First-principles data

compound  symmetry  functional  computed E$_g$ [eV]
La3Pb2Ga  P-3m1  LDA  0.00